DFT results

- ordered Zr₀.₅Ti₀.₅N (No. 12), -4.5% axial strain along [100] at fixed cross-section: PET-OMat-S (machine-learned potential) strain energy per atom 29.56 meV per atom, axial stress under uniaxial loading (tensile positive) -19.80 GPa
- 2H-AlCuO₂ (No. 194), uniaxially strained by +2.4% along [112̄0]: GGA-PBEsol strain energy per atom 4.157 meV per atom, axial stress under uniaxial loading (tensile positive) 5.977 GPa
- S₄Se₂Sn₂Zr (No. 8), uniaxially strained by +0.8% along [010]: r2SCAN+D3(BJ) strain energy per atom 0.547 meV per atom, axial stress under uniaxial loading (tensile positive) 0.925 GPa
- ordered Sn₀.₇₅Ge₀.₂₅O₂ (No. 71), -2.4% biaxial strain parallel to (001), zero out-of-plane strain: rigid-ion Morse (force field) strain energy per atom 26.59 meV per atom, avg. in-plane stress (+ = tension) -16.71 GPa
- AlCu₄Ni₂ (No. 160), under biaxial strain of -0.8% in the (0001) plane: PET-OMat-S (machine-learned potential) strain energy per atom 1.324 meV per atom, avg. in-plane stress (+ = tension) -2.279 GPa
- La2InO2 (I4/mmm), +1.6% biaxial strain in the (001) plane, other dimensions held: PET-OMAD-S (machine-learned potential) strain energy per atom 5.976 meV per atom, avg. in-plane stress (+ = tension) 2.001 GPa
- O₅Ta₂ (No. 12), uniaxially strained by -2.4% along [100]: GGA-PBEsol strain energy per atom 1.458 meV per atom, axial stress under uniaxial loading (tensile positive) -0.772 GPa
- Cl₆InPbSc (No. 149), uniaxially strained by +1.5% along [0001]: GGA-PBEsol strain energy per atom 0.136 meV per atom, axial stress under uniaxial loading (tensile positive) 0.131 GPa